Simulation summary

Zr₁₀Pb₃Sn₃ (P6̄2m)
functional: r²SCAN
shear modulus: 52.2 GPa
Young's modulus: 135 GPa

La2ZnTiO6 (P21/c)
functional: r²SCAN
shear modulus: 73 GPa
Young's modulus: 190 GPa

BaCu₂O₃ (Cmmm)
functional: r²SCAN+U
shear modulus: 46 GPa
Young's modulus: 118 GPa

Sc₇Ga₂Te₂ (C2/m)
functional: GGA-PBEsol
shear modulus: 40 GPa
Young's modulus: 101 GPa

TiTa₂C₃ (Immm)
functional: r²SCAN
shear modulus: 230 GPa
Young's modulus: 556 GPa

Ni₂BiTe (P6̄m2)
functional: r²SCAN+rVV10
shear modulus: 44 GPa
Young's modulus: 116 GPa

Ag₂CdSiTeSe₃ (Cm)
functional: r²SCAN+rVV10
shear modulus: 13 GPa
Young's modulus: 37 GPa

Ti₃Ga₂N (P4₁32)
functional: r²SCAN
shear modulus: 108 GPa
Young's modulus: 268 GPa

Fe₃Co₄Ga (P4/mmm)
functional: r²SCAN
shear modulus: 115 GPa
Young's modulus: 291 GPa

Gd₂ZnTiO₆ (P2₁/c)
functional: r²SCAN+U
shear modulus: 76 GPa
Young's modulus: 201 GPa

Pt3Al (P4/mbm)
functional: r²SCAN
shear modulus: 84 GPa
Young's modulus: 225 GPa

BiNi₂BP₂O₁₀ (P2₁/m)
functional: r²SCAN+U
shear modulus: 65 GPa
Young's modulus: 166 GPa

In₂SbSe (P4/mmm)
functional: r²SCAN+rVV10
shear modulus: 33 GPa
Young's modulus: 84 GPa

Mn₂Te₃O₈ (C2/c)
functional: r²SCAN
shear modulus: 25 GPa
Young's modulus: 62 GPa

Pr₅As₄S (I4/m)
functional: r²SCAN
shear modulus: 50 GPa
Young's modulus: 124 GPa

ordered Cu₃Ta₀.₅Nb₀.₅Se₄ (P4̄m2)
functional: r²SCAN
shear modulus: 25 GPa
Young's modulus: 61 GPa